DFT results

At the r2SCAN level, chlorine substituting for oxygen in amorphous InGaZnO4 with a low density of 5.53 g/cm³ (charge -1, as a chloride ion, with two electrons trapped near it, with Cl bonded to Ga at 2.46 Å, In at 2.57 Å, In at 2.67 Å, In at 2.93 Å) (remark: a learned potential made the glass) shows a maximum harmonic wavenumber ν̃_max of the defect atoms, host held fixed of 271 cm-1 and a Bader charge on that Cl atom of -0.68 e.